Simulation summary

- monoclinic ordered Mg₀.₅Zn₀.₅S₀.₂₅Se₀.₂₅Te₀.₅ (Pm, #6): RPBE (remark: doubtful: it includes the strain energy of another functional's geometry) ΔE_mix vs. Pm Mg₄SSeTe₂ and Pm Zn₄SSeTe₂ 21.73 meV atom⁻¹